{"formula": "Tm₄Ni₃Ga", "sg": "Pmm2", "xc": "r²SCAN", "remark": "4f moments left out", "total magnetic moment per atom [μB per atom]": 0.00}
{"formula": "BaMg₃Pt₂", "sg": "C2/m", "xc": "r²SCAN", "total magnetic moment per atom [μB per atom]": 0.00}
{"formula": "Pb15MgTe16", "sg": "Im-3m", "xc": "HSEsol", "total magnetic moment per atom [μB per atom]": 0.00}
{"formula": "Mg₃In₂Se₆", "sg": "R3", "xc": "r2SCANh", "total magnetic moment per atom [μB per atom]": 0.00}
{"formula": "Ta₂Ga", "sg": "I4/mcm", "xc": "r²SCAN", "total magnetic moment per atom [μB per atom]": 0.00}
{"formula": "BiZr₄Te₃", "sg": "Pmmn", "xc": "r2SCAN+rVV10", "total magnetic moment per atom [μB per atom]": 0.00}
{"formula": "ZnGaPbSb3", "sg": "Imm2", "xc": "r2SCAN+rVV10", "total magnetic moment per atom [μB per atom]": 0.00}
{"formula": "HfZr9In2", "sg": "P4/mmm", "xc": "r²SCAN", "total magnetic moment per atom [μB per atom]": 0.00}
{"formula": "Y₂CoGe₆", "sg": "Fm3̄m", "xc": "r²SCAN", "total magnetic moment per atom [μB per atom]": 0.00}
{"formula": "Ti2IrB2", "sg": "Pnnm", "xc": "r²SCAN", "total magnetic moment per atom [μB per atom]": 0.00}
{"formula": "Y₂SnTe", "sg": "P4/mmm", "xc": "r2SCAN+rVV10", "total magnetic moment per atom [μB per atom]": 0.00}
{"formula": "Ag₁₆Hg₈Sn₇VSe₈S₂₄", "sg": "Cm", "xc": "r2SCAN+rVV10", "remark": "the magnetic order is undecided", "total magnetic moment per atom [μB per atom]": 0.02}
{"formula": "Hg₁₆Cd₁₅MoO₁₆Se₁₆", "sg": "P1", "xc": "r²SCAN", "total magnetic moment per atom [μB per atom]": 0.00}
{"formula": "Cu₂InAlTe₄", "sg": "I4̄", "xc": "HSE06+D3", "total magnetic moment per atom [μB per atom]": 0.00}
{"formula": "PrCrF₆", "sg": "Fm3̄m", "xc": "r2SCAN+U", "remark": "4f moments left out", "total magnetic moment per atom [μB per atom]": 0.00}
{"formula": "Y3SnTe2", "sg": "C2/c", "xc": "r2SCAN+rVV10", "total magnetic moment per atom [μB per atom]": 0.00}
{"formula": "Nb₄SnC₃", "sg": "P6₃/mmc", "xc": "r²SCAN", "total magnetic moment per atom [μB per atom]": 0.00}
{"formula": "CdZnSe2", "sg": "R3m", "xc": "r2SCAN+rVV10", "total magnetic moment per atom [μB per atom]": 0.00}
{"formula": "ScNi5", "sg": "F-43m", "xc": "r²SCAN", "total magnetic moment per atom [μB per atom]": 0.38}
{"formula": "CeB2C2", "sg": "P4/mbm", "xc": "GGA-PBEsol", "remark": "the magnetic order is undecided", "total magnetic moment per atom [μB per atom]": 0.08}
{"formula": "RbPt₂S₃", "sg": "R3̄m", "xc": "HSE06", "total magnetic moment per atom [μB per atom]": 0.00}
{"formula": "Y₂InSe", "sg": "P6₃/mmc", "xc": "r²SCAN", "total magnetic moment per atom [μB per atom]": 0.00}
{"formula": "La₁₂Ni₆Zn", "sg": "Im3̄", "xc": "r²SCAN", "total magnetic moment per atom [μB per atom]": 0.00}
{"formula": "Lu2IrAg", "sg": "Fm-3m", "xc": "r2SCAN+rVV10", "total magnetic moment per atom [μB per atom]": 0.00}